[r²SCAN+U] Be₂MnO₄ in Cmmm, orthorhombic: density = 4.14 g/cc, energy above the convex hull of competing phases = 105 meV atom⁻¹
[RPBE against the same structure] LiLuO₂ in I4₁/amd, tetragonal, compare: structure: RPBE energy above the lower-energy polymorph in the attempt's report = 4 meV atom⁻¹